According to r2SCAN+rVV10, WSi2(001) grown on LiTa3O8(010) (remark: this method failed a lab check: work of separation) has a work of separation of 1.53 J/m². At the r2SCAN level, crystalline HfWN2 on amorphous HfSiO4 (remark: a learned potential made the glass) shows a work function of the metal surface exposed by separating the interface of 4.576 eV and an unrelaxed work of adhesion of 0.780 J/m². According to r2SCAN, the a-HfO2/largely disordered Cr3Tl interface, interfacial oxygen 7 nm⁻² (remark: a learned potential made the glass) has a work function of the metal surface exposed by separating the interface of 4.464 eV. According to HSE06+SOC, the interface of Si0.71875Ge0.21875Sn0.0625 with SiGe (Ge fraction 0.5), strained to Si0.25Ge0.75 (001) has a conduction band offset Ec(Si0.5Ge0.5) − Ec(Si0.71875Ge0.21875Sn0.0625) of 0.115 eV, a valence band offset Ev(Si0.71875Ge0.21875Sn0.0625) − Ev(Si0.5Ge0.5) of -0.082 eV, a theoretical band gap of Si0.71875Ge0.21875Sn0.0625 of 0.793 eV and a theoretical band gap of Si0.5Ge0.5 of 0.826 eV. According to r2SCAN, VP4 on 3C-SiC(001) has an interfacial energy σ of 1.60 J/m². According to r2SCAN, the interface between PdSn3 and AlGaN2(000-1) has an interfacial energy σ of 1.77 J/m². At the r2SCAN+rVV10 with HSE06 band edges level, the CdPSe3/WTe2 vdW heterojunction (remark: this method failed a lab check: barrier for holes) shows a valence band offset Ev(WTe2) − Ev(CdPSe3) of 1.495 eV. According to r2SCAN+rVV10 with HSE06 band edges, P-3m1 La2O3(0001) on Fm-3m HfO2(111) has a valence band offset Ev(La2O3) − Ev(HfO2) of 0.99 eV and a conduction band offset Ec(La2O3) − Ec(HfO2) of 0.83 eV. According to r2SCAN, HfSi on Ga2AsSb(001) has an interfacial energy σ of 0.66 J/m². At the dielectric-dependent PBE0 level, amorphous Zr0.7Ti0.3O1.22N0.52 on monolayer WSe2 (remark: a learned potential made the glass; this method failed its lab check) shows a theoretical band-gap energy of the gate insulator of 3.715 eV. According to r2SCAN+rVV10 with HSE06 band edges, a hexagonal CdS(10-10)/ZrSiO4(100) stack has a valence band offset Ev(CdS) − Ev(ZrSiO4) of 3.06 eV and a conduction band offset Ec(CdS) − Ec(ZrSiO4) of -1.23 eV. According to r2SCAN with HSE06 band edges, the interface between TiC and AlGaN2(000-1) (remark: this method failed its lab check) has an electron barrier height of 0.98 eV and a hole barrier height of 3.21 eV. According to dielectric-dependent PBE0, the a-Si0.9Ta0.1O1.76N0.2/4H-SiC heterojunction (remark: a learned potential made the glass) has a theoretical band-gap energy of the gate insulator of 8.015 eV. According to r2SCAN, the interface between Er and In2AsP(001) has an interfacial energy σ of -2.70 J/m². According to r2SCAN+rVV10 with HSE06 band edges, a RuSb2(010)/KCl(100) stack has a valence band offset Ev(RuSb2) − Ev(KCl) of 2.17 eV and a conduction band offset Ec(RuSb2) − Ec(KCl) of -3.90 eV. According to r2SCAN with hybrid band edges, the a-Si0.8Dy0.2O1.9/4H-SiC heterojunction (remark: a learned potential made the glass; 4f levels left out) has a valence band offset Ev(4H-SiC) − Ev(Si0.8Dy0.2O1.9) of 2.882 eV. At the HSE06+SOC level, the interface of AlAsP (P fraction 0.6875) with AlAsP (P fraction 0.25), strained to AlAs0.3125P0.6875 (001) shows a conduction band offset Ec(AlAs0.75P0.25) − Ec(AlAs0.3125P0.6875) of 0.046 eV, a valence band offset Ev(AlAs0.3125P0.6875) − Ev(AlAs0.75P0.25) of -0.286 eV, a theoretical band gap of AlAs0.3125P0.6875 of 2.094 eV and a theoretical band gap of AlAs0.75P0.25 of 1.854 eV. According to r2SCAN, Co3Ga on amorphous HfO2 (remark: a learned potential made the glass) has a work function of the metal surface exposed by separating the interface of 4.317 eV and an unrelaxed work of adhesion of 1.301 J/m². At the r2SCAN level, the a-SiO2/Lu3W interface (remark: a learned potential made the glass) shows a metal gate effective work function of 3.253 eV, a work function of the metal surface exposed by separating the interface of 2.948 eV and an unrelaxed work of adhesion of 3.173 J/m². According to r2SCAN+rVV10, PtCoO2(0001) grown on CoAl2O4(111) has a shortest distance across the interface of 2.05 Å. At the r2SCAN with HSE06 band edges level, the interface between Mg and AlP(001) (remark: this method failed a lab check: a barrier's change between two contacts on one III–V crystal; this method failed a lab check: a barrier's change between two nitrides or other such compounds on Si or Ge) shows an electron barrier height of 0.67 eV and a hole barrier height of 1.59 eV. At the r2SCAN+rVV10 with HSE06 band edges level, a cubic BN(110)/BeS(110) stack shows a valence band offset Ev(BN) − Ev(BeS) of -0.34 eV and a conduction band offset Ec(BN) − Ec(BeS) of 1.37 eV. According to r2SCAN+rVV10 with HSE06 band edges, a RbTbSe2(10-11)/Ag3AsS4(110) stack (remark: 4f levels left out) has a valence band offset Ev(RbTbSe2) − Ev(Ag3AsS4) of 0.44 eV and a conduction band offset Ec(RbTbSe2) − Ec(Ag3AsS4) of 1.39 eV. According to r2SCAN with HSE06 band edges, the interface between ErAs and SiGe(110) (remark: this method failed its lab check; 4f levels left out) has an electron barrier height of 0.65 eV and a hole barrier height of 0.38 eV.